Task: estimate the r2SCAN+U result for nickel sulphate (Pnma).
Answer: shear modulus 53 GPa and Young's modulus 134 GPa

Task: estimate the HSE06 result for Li2Sc3AsS4 (R-3m).
Answer: theoretical least direct gap 1.95 eV

Task: estimate the r2SCAN result for CrNi2Ga2 (C2/m).
Answer: density 7.63 g/cm³, energy above competing phases 26 meV/atom, cohesive energy 3.99 eV/atom and states at Fermi level 0.34 per eV per atom

Q: What does r2SCAN+rVV10 give for Pt2GaAlTe5 (P-3m1) (without spin polarization)?
A: The theoretical band gap is 0.00 eV.

Task: estimate the r2SCAN result for LiCr3N4 (P63/mmc) (no spin).
Answer: shear modulus 175 GPa and Young's modulus 426 GPa

Task: estimate the r2SCAN+U result for Al2VO4 (C2/m).
Answer: energy of formation -2.98 eV per atom

Task: estimate the the learned potential PET-OMATPES, at its own relaxed structure and not DFT's result for Nb4Co9Si4 (P21/m).
Answer: volume in a learned potential, at its own relaxed structure 12.69 Å³ per atom, formation energy in a learned potential, at its own relaxed structures -0.384 eV per atom and energy above rivals in a learned potential, at its own relaxed structures 93 meV per atom

Q: What does r2SCAN give for Cr2Ge (P-62m)?
A: The energy of formation is 0.02 eV per atom.

Q: What does PBE0 give for Ba2LaF7 (Immm)?
A: The theoretical band gap is 9.16 eV.

Q: What does r2SCAN+DMFT at 600 K with U = 6.5 eV and a fixed double counting, paramagnetic give for MoCrSi (Pnma) (u: 6.5, double counting: fixed, bands: r2scan, kelvin: 600)?
A: The paramagnet's gap by DMFT is 0.0 eV, the paramagnet's largest lasting local moment along one axis by DMFT is 0.70 μB and the largest instantaneous local moment along one axis by DMFT is 2.08 μB.

Q: What does r2SCAN+rVV10 give for Sc2Pd5Bi3 (R-3m)?
A: The volume is 19.4 Å³ per atom.

Task: estimate the r2SCAN result for CrNi2Ir (P4/nmm).
Answer: net moment 0.00 μB per atom

Q: What does HSE06 give for Ni6Co2Mn6MoO24 (P-3) (remark: the magnetic order is undecided)?
A: The net moment is 0.15 μB per atom.

Q: What does r2SCAN+rVV10 give for Cu4Bi2O (Cmcm)?
A: The volume is 16.3 Å³ per atom.

Task: estimate the r2SCAN result for AlGe4 (Pmm2).
Answer: energy of formation 0.06 eV per atom

Task: estimate the r2SCAN+rVV10 result for TiO(CO3) (Pbca).
Answer: energy of formation -2.35 eV per atom

Task: estimate the r2SCAN result for Ta4MnFe (P4/mmm).
Answer: net moment 0.12 μB per atom

Task: estimate the r2SCAN+U result for NiV2Cl6 (R-3).
Answer: energy of formation -1.42 eV per atom

Q: What does r2SCAN+rVV10 give for Mn3InGaAs4 (P3m1)?
A: The energy above competing phases is 48 meV/atom.

Task: estimate the r2SCAN+rVV10 result for AlSi2Bi (R3m).
Answer: density 4.66 g/cm³, energy above competing phases 226 meV/atom, cohesive energy 3.75 eV/atom and states at Fermi level 0.05 per eV per atom

Task: estimate the r2SCAN+U result for Be4Ni3Al5O16 (P1).
Answer: density 4.29 g/cm³ and energy above competing phases 39 meV/atom

Task: estimate the r2SCAN result for the (001) surface of HfTi5Cr6Ge6 (P21/m).
Answer: surface energy 2.05 J/m²

Task: estimate the r2SCAN result for MgSc2ZrO6 (Ibca).
Answer: volume 11.8 Å³ per atom

Task: estimate the PBEsol result for In2Ge (P21/m).
Answer: density 6.65 g/cm³ and states at Fermi level 0.34 per eV per atom

Q: What does G0W0 with spin-orbit coupling give for Ba2Sr3(BO3)3Cl (C2221)?
A: The theoretical band gap is 6.58 eV.

Q: What does r2SCAN+rVV10 give for Y3GeTaCl5 (P21/m)?
A: The volume is 23.1 Å³ per atom.

Task: estimate the r2SCAN+rVV10 result for VAu5BeSb3 (P4/m).
Answer: energy of formation -0.02 eV per atom

Q: What does r2SCAN give for dimanganese phosphide (Fm-3m)?
A: The shear modulus is 61 GPa and the Young's modulus is 142 GPa.

Task: estimate the r2SCAN+U result for Ni2TiSiO6 (P6322).
Answer: density 4.87 g/cm³ and energy above competing phases 179 meV/atom

Q: What does HSE06 give for tantalum oxide nitride (Pca21)?
A: The energy of formation is -1.97 eV per atom.

Task: estimate the r2SCAN result for TiTa3N6 (C2).
Answer: net moment 0.00 μB per atom

Task: estimate the r2SCAN+rVV10 result for Zn5Te3Se2 (P21).
Answer: volume 25.7 Å³ per atom